* dissociation of adsorbed CH3CNCH3 to adsorbed CH3NCCH2 and H on Sc/Si-terminated ScSi(010) (unit cell with c < a < b): optB88-vdW//rev-vdW-DF2 (remark: not checked against measurements; the program warned about an electronic state) reaction energy with each species adsorbed separately -0.32 eV
* the reaction Zn(C2H5)* + RhF6* → Zn(C2H5)F* + RhF5* on Rh(111): RPBE//rev-vdW-DF2 (remark: this method puts whole depositions too far uphill) reaction energy with each species adsorbed separately -0.70 eV
* SiCl2I2* → SiClI2* + Cl* on the Si-terminated NbSi2(10-12) surface: rev-vdW-DF2 (remark: not checked against measurements) reaction energy with each species adsorbed separately -1.45 eV
* reaction Ti(CH3)2Cp2* + H* → Ti(CH3)2(Cp)* + CpH* on Si-terminated C54-TiSi2(111): rev-vdW-DF2 (remark: this method puts whole depositions too far uphill) reaction energy with each species adsorbed separately 0.09 eV
* O2(ads) → 2 O(ads) on acac-covered Ru(0001) (2.5 ligands nm⁻²), 1.59 nm² cell, acac: acetylacetonate: r2SCAN+rVV10//rev-vdW-DF2 (remark: not checked against measurements; an adsorbed state may be short-lived) reaction energy with each species adsorbed separately -3.40 eV
* a-SiO2 (4.1 OH/nm²), reaction O-H* + Ru(acac)2(CO)2 → O-Ru(acac)(CO)2* + Hacac (Ru(acac)2(CO)2 = bis(acetylacetonato)dicarbonylruthenium) at a full inhibitor layer of acetic acid (bound by AcOH + OH* → C2H3O2* + H2O; 3.4 per nm²), cell footprint 1.45 nm²: r2SCAN+rVV10 (remark: not checked against measurements; one patch of a glass that a learned potential made; other bonds change too; the slab has a lower form) ΔE, separated reactants → adsorbed products 0.62 eV, net reaction energy with reactants and products at infinite separation 0.70 eV
* hydrogenated amorphous silicon carbonitride (SiCN:H) with 39% H (modelled as Si36N22C28H54), reaction Si-C + HCl → Si-Cl + H-C of one molecule with one Si-C bond, mean over 3 typical bonds: rev-vdW-DF2 on r2SCAN+rVV10 geometries (remark: the same calculation in r2SCAN+rVV10 missed its lab check on reaction energies; the glass is a bond-switching model; many such bonds gave no path) reaction energy relative to the gas-phase molecule and the pristine glass (negative = exothermic) 0.39 eV
* H-capped silicon (100)-(2×1) surface, one H on each atom of the dimers, reaction Si-H* + Ru(cymene)(chd) → Si-Ru(cymene)(chd·H)* (Ru(cymene)(chd) = (1,3-cyclohexadiene)(p-cymene)ruthenium), cell footprint 1.18 nm²: r2SCAN+rVV10 (remark: not checked against measurements; the path runs on past a lower product) ΔE, separated reactants → adsorbed products -0.65 eV
* F-covered Ir(111) (1.0 F atoms per nm² on the terrace), etch step *IrF2 + *F → IrF3(g) (the Ir is an adatom, and takes F from the terrace), simulation cell with a 1.02 nm² cross-section parallel to the surface: RPBE//r2SCAN+rVV10 (remark: not checked against measurements) reaction energy to the adsorbed products, before desorption -0.08 eV
* reaction HCl* + O* → OH* + Cl* on Si-terminated hexagonal MoSi2(10-11): optB88-vdW//rev-vdW-DF2 (remark: not checked against measurements) reaction energy with each species adsorbed separately -1.19 eV
* a-Si3N4 with 4.3 NH2/nm² and 4.3 NH/nm², reaction NH2* + BuNH2 → C4H10N* + NH3 (BuNH2 = butylamine), cell footprint 1.16 nm²: rev-vdW-DF2//r2SCAN+rVV10 (remark: not checked against measurements; its edge-sharing tetrahedra may be unusually reactive; one patch of a glass that a learned potential made; the slab has a lower form) ΔE, separated reactants → adsorbed products -0.66 eV, net reaction energy with reactants and products at infinite separation -0.21 eV, desorption energy of the gaseous by-product 0.45 eV
* reaction CH3* → CH2* + H* on Al-terminated RuAl(100) precovered with 7.4 CH3 per nm², 1.07 nm² of surface per periodic cell: optB88-vdW//rev-vdW-DF2 (remark: not checked against measurements; the layer rearranges into a higher form than its reference, and a lower one may exist) reaction energy with each species adsorbed separately 0.53 eV
* CH3OH* + I* -> CH3O* + HI* on Mo (321): rev-vdW-DF2 (remark: not checked against measurements) reaction energy with each species adsorbed separately 0.74 eV
* reaction AlH(Cp)* → Al(Cp)* + H* on Al-terminated γ-TiAl(110): rev-vdW-DF2 (remark: this method puts whole depositions too far uphill) reaction energy with each species adsorbed separately -0.45 eV
* a-Al2O3 (7.2 OH/nm²), reaction O-H* + SiMe2(tBu)(NMe2) → O-SiMe2(tBu)* + HNMe2 (SiMe2(tBu)(NMe2) = (tert-butyl)(dimethylamino)dimethylsilane), cell footprint 1.11 nm²: optB88-vdW//r2SCAN+rVV10 (remark: not checked against measurements; one patch of a glass that a learned potential made; the slab has a lower form) ΔE, separated reactants → adsorbed products -1.61 eV, net reaction energy with reactants and products at infinite separation -1.12 eV, desorption energy of the gaseous by-product 0.49 eV
* loss of one H atom from adsorbed CH3CH2CH2CH to the N/Ti-terminated TiN(100) surface, leaving CH3CH2CH2C* and H*: RPBE//rev-vdW-DF2 (remark: not checked against measurements) reaction energy with each species adsorbed separately 0.74 eV